a-InZnO (In:Zn = 1:3), In atom (with a share of the trapped electrons; neighbours O at 2.12, 2.14, 2.27 and 2.38 Å; nearest metal Zn at 2.61 Å; 5.52 Å from the defect) at interstitial H (charge -1; as a hydroxyl; nearest metals In at 2.3 Å, Zn at 2.4 Å, Zn at 2.6 Å, In at 2.7 Å and Zn at 2.7 Å) by HSE06 ΔSCF on r²SCAN geometries (remark: not checked against measurements; a learned potential made the glass; it may ionize in a larger cell; metals trap two of the electrons, and in HSE06 such forms are almost never as stable as charge +1; without the cell's charged background, about 0.2 eV higher per unit of positive charge) => In 3d chemical shift in binding energy, referenced to the average of all In sites in the defect-free film -0.99 eV
amorphous InGaZnO4 with a low mass density of 5.24 g cm⁻³, In atom (neighbours O at 2.02, 2.06, 2.06 and 2.09 Å; nearest metal Ga at 3.29 Å; 2.39 Å from the defect) at an O vacancy (charge +2; the missing O was bonded to 1 In, 1 Ga and 1 Zn; nearest metals Ga at 2.1 Å, In at 2.4 Å, Zn at 2.4 Å, Zn at 2.8 Å and In at 3.2 Å) by LAK ΔSCF on r²SCAN geometries (remark: not checked against measurements; a learned potential made the glass; without the cell's charged background, about 0.2 eV higher per unit of positive charge) => In 3d chemical shift in binding energy, referenced to the average of all In sites in the defect-free film 0.31 eV